Calculated properties

Crystal & Space group & System & Functional & Ir quadrupole splitting [mm/s] & V$_{zz}$ at the Ir nucleus [×10²¹ V/m²] & (V$_{xx}$ − V$_{yy}$)/V$_{zz}$ at the Ir site \\
\hline
MgRhIr$_2$B & P4/mmm, tetragonal & 193Ir Mössbauer spectrum & r²SCAN & -3.47 & -21.9 & 0.43 \\
LaIrGe & P6$_3$/mmc, hexagonal & 193Ir Mössbauer spectrum & r²SCAN & 4.34 & 28.1 & 0.00 \\